Simulation summary

formula & space group & method & compression modulus [GPa] \\
\hline
titanium hafnium niobium oxide (TiHf₂NbO₈) & C2/m, no. 12 & MACE-MPA-0 (machine-learned potential) & 195 \\